First-principles data

Compound, Space group, Case, Functional, Calculated smallest direct gap [eV]
tetragonal GaAuMg2Se4, I-42m, at 8 GPa, AM05, 1.323